Simulation summary

According to DFT-r2SCAN, AlMoSi (space group #43) has an imaginary part of the dielectric constant due to interband transitions at 0.5 eV of 6.4, an imaginary part of the dielectric constant due to interband transitions at 0.75 eV of 5.3, an imaginary part of the dielectric constant due to interband transitions at 1 eV of 5.1, an imaginary part of the dielectric constant due to interband transitions at 1.25 eV of 6.3, an imaginary part of the dielectric constant due to interband transitions at 1.5 eV of 12 and an imaginary part of the dielectric constant due to interband transitions at 2 eV of 22. At the DFT-r2SCAN level, IrLa3Rh2Sn3 (space group #189) shows an imaginary part of the dielectric constant due to interband transitions at 0.5 eV of 42, an imaginary part of the dielectric constant due to interband transitions at 0.75 eV of 22, an imaginary part of the dielectric constant due to interband transitions at 1 eV of 17, an imaginary part of the dielectric constant due to interband transitions at 1.25 eV of 16, an imaginary part of the dielectric constant due to interband transitions at 1.5 eV of 17 and an imaginary part of the dielectric constant due to interband transitions at 2 eV of 17. According to r2SCAN+rVV10, As2PTe3Y6 (space group #12) has an imaginary part of the dielectric constant due to interband transitions at 3 eV of 7.2 and an imaginary part of the dielectric constant due to interband transitions at 5 eV of 10. According to DFT-r2SCAN, Cu3Ga2 (space group #12) has an imaginary part of the dielectric constant due to interband transitions at 0.5 eV of 58, an imaginary part of the dielectric constant due to interband transitions at 0.75 eV of 39, an imaginary part of the dielectric constant due to interband transitions at 1 eV of 26, an imaginary part of the dielectric constant due to interband transitions at 1.25 eV of 26, an imaginary part of the dielectric constant due to interband transitions at 1.5 eV of 23 and an imaginary part of the dielectric constant due to interband transitions at 2 eV of 16. At the DFT-r2SCAN level, BaPtAl3 (space group I4mm) shows an imaginary part of the dielectric constant due to interband transitions at 0.5 eV of 41, an imaginary part of the dielectric constant due to interband transitions at 0.75 eV of 41, an imaginary part of the dielectric constant due to interband transitions at 1 eV of 50, an imaginary part of the dielectric constant due to interband transitions at 1.25 eV of 34, an imaginary part of the dielectric constant due to interband transitions at 1.5 eV of 23 and an imaginary part of the dielectric constant due to interband transitions at 2 eV of 14. At the DFT-r2SCAN level, Ba2MgPt2 (space group Ibam) shows an imaginary part of the dielectric constant due to interband transitions at 0.5 eV of 32, an imaginary part of the dielectric constant due to interband transitions at 0.75 eV of 20, an imaginary part of the dielectric constant due to interband transitions at 1 eV of 16, an imaginary part of the dielectric constant due to interband transitions at 1.25 eV of 13, an imaginary part of the dielectric constant due to interband transitions at 1.5 eV of 11 and an imaginary part of the dielectric constant due to interband transitions at 2 eV of 10. At the DFT-r2SCAN level, Ag7Al5La (space group #44) shows an imaginary part of the dielectric constant due to interband transitions at 0.5 eV of 73, an imaginary part of the dielectric constant due to interband transitions at 0.75 eV of 69, an imaginary part of the dielectric constant due to interband transitions at 1 eV of 59, an imaginary part of the dielectric constant due to interband transitions at 1.25 eV of 42, an imaginary part of the dielectric constant due to interband transitions at 1.5 eV of 33 and an imaginary part of the dielectric constant due to interband transitions at 2 eV of 22. At the DFT-r2SCAN level, Al12Re (space group #204) shows an imaginary part of the dielectric constant due to interband transitions at 3 eV of 24 and an imaginary part of the dielectric constant due to interband transitions at 5 eV of 7.3.